First-principles data

Compound	Symmetry	Case	Functional	Theoretical band gap [eV]
Ga2Al3As5	Cm	(11-20) surface, 6.0 Å film	DFT (LDA)	0.3